Computed values

crystal; space group; functional; density of states within about 0.4 eV of the Fermi energy [states/eV per atom]
Zr2WMo3; R-3m; DFT-LDA; 0.618